Simulation summary

At the ωB97X-D3(BJ) level, the reactant complex of the gas-phase protolysis MoI4 + CH3OH → Mo(CH3O)I3 + HI (triplet) shows a Mo-I distance (bond that the reaction breaks) of 2.58 Å, a Mo-I Mayer bond order (bond that the reaction breaks) of 1.15, a H-O distance (bond that the reaction breaks) of 0.97 Å, a H-O Mayer bond order (bond that the reaction breaks) of 0.93, a Mo-O distance (bond that the reaction forms) of 2.28 Å and a Mo-O Mayer bond order (bond that the reaction forms) of 0.27.